With r²SCAN, we obtain for TiNi$_{15}$Si$_{4}$ in P4/mmm a width of the photon-energy range with hyperbolic dispersion of 0.00 eV and an interband ε$_{2}$ averaged over 800–2500 nm of 54. Calculations on Sc$_{3}$Pd in Pnma with r²SCAN yield a width of the photon-energy range with hyperbolic dispersion of 0.00 eV and an interband ε$_{2}$ averaged over 800–2500 nm of 29. With r²SCAN, we obtain for Sc$_{3}$Rh$_{2}$ in P4/mmm a width of the photon-energy range with hyperbolic dispersion of 0.00 eV and an interband ε$_{2}$ averaged over 800–2500 nm of 39. Calculations on LaNiPtSb₂ in P4/nmm, #129 with r²SCAN yield a width of the photon-energy range with hyperbolic dispersion of 0.00 eV and an interband ε$_{2}$ averaged over 800–2500 nm of 32. With r²SCAN, we obtain for Sc$_{2}$Ni$_{2}$Zn$_{3}$ in C2/m a width of the photon-energy range with hyperbolic dispersion of 0.00 eV and an interband ε$_{2}$ averaged over 800–2500 nm of 42. Calculations on Zn2Ga6Al in R3 with r²SCAN yield a width of the photon-energy range with hyperbolic dispersion of 0.00 eV and an interband ε$_{2}$ averaged over 800–2500 nm of 111. Calculations on HfMo3 in Immm with r²SCAN yield a width of the photon-energy range with hyperbolic dispersion of 0.00 eV and an interband ε$_{2}$ averaged over 800–2500 nm of 52. Calculations on Ti2CuAl3 in R-3m with r²SCAN yield a width of the photon-energy range with hyperbolic dispersion of 0.00 eV and an interband ε$_{2}$ averaged over 800–2500 nm of 36.